| Formula | Space group | Functional | Result | experiment |
|---|---|---|---|---|
| Mg1 Se5 Sn4 | I4/m | r2SCAN+rVV10 | density 5.71 g/cm³; energy above competing phases 61 meV/atom; cohesive energy 3.51 eV/atom | - |
| Hf8 Li3 Mg1 N16 Zr4 | P4/mmm | r²SCAN | density 9.48 g/cm³; energy above competing phases 28 meV/atom; cohesive energy 6.69 eV/atom; states at Fermi level 0.16 per eV per atom | - |
| orthorhombic CuGeO3 | Pmma | r2SCAN+U+rVV10 | density 5.26 g/cm³; energy above competing phases 43 meV/atom | density 5.11 g/cm³ |
| Cd1 Mg1 Te4 Zn2 | R3m | r2SCAN+rVV10 | density 5.17 g/cm³; energy above competing phases 22 meV/atom; cohesive energy 2.68 eV/atom | - |
| B2 AgCd | - | r2SCAN+rVV10 | density 9.98 g/cm³; cohesive energy 2.32 eV/atom; states at Fermi level 0.247 per eV per atom | - |
| Co1 Zn3 | I4/mmm | r²SCAN | density 8.37 g/cm³; cohesive energy 2.31 eV/atom; states at Fermi level 0.136 per eV per atom | - |
| Cr3 O5 | C2/c | r2SCAN+U | density 4.96 g/cm³; energy above competing phases 11 meV/atom; states at Fermi level 0.14 per eV per atom | - |
| Hg1 O1 | P6_3/mmc | r2SCAN+D4 | density 10.73 g/cm³; energy above competing phases 166 meV/atom; states at Fermi level 0.05 per eV per atom | Hg1 O1 (red, orthorhombic, Pnma): density 11.1 g/cm³ (298 K) |